Simulation summary

## Zn3In2S6 (space group #156)
r²SCAN+rVV10 results
E_exfol: 58.9 meV/Å²
exfoliation energy E_exf: 69 meV atom⁻¹
E_exf (lower-energy stacking): 62.0 meV/Å²
single-layer electronic density of states at the Fermi energy: 0.33 per eV per atom
vacuum potential jump across the isolated layer: 3.91 eV